Computed values

a-SiO₂ slab with 4.1 surface OH per nm², reaction O-H* + Ru(EtCp)2 → O-Ru(EtCp)* + EtCpH (Ru(EtCp)2 = bis(ethylcyclopentadienyl)ruthenium) at a full inhibitor layer of 1,2,4-triazole (bound by triazole + OH* → C2H2N3* + H2O; 3.4 per nm²), less one molecule per cell,, surface cell area 1.45 nm², p = 10 Pa by transition-state theory on ωB97M-V//r²SCAN+rVV10 (remark: not checked against measurements; one patch of a glass that a learned potential made; the slab has a lower form; with estimated vibrations) => log10 of the rate constant of desorption of the gaseous product in s⁻¹ (250 °C) 9.5